Task: estimate the r²SCAN+D3(BJ)+SOC result for HfScAu8Zn2 (space group P-1) (remark: doubtful: it includes the strain energy of another functional's geometry).
Answer: excess enthalpy over a mechanical mixture of C2/m HfAu4Zn and C2/m ScAu4Zn -3.181 meV per atom